* substitutional Ir impurity at a lattice site 4.6 Å beneath the (10-10) surface of Ru: rev-vdW-DF2 height h of Ir above the top atoms of the bare surface -4.59 Å, off-centre displacement of the iridium atom 0.00 Å, d_min(Ir–Ru) 2.66 Å, partial charge on Ir from Bader analysis -0.37 e, maximum host-atom displacement 0.01 Å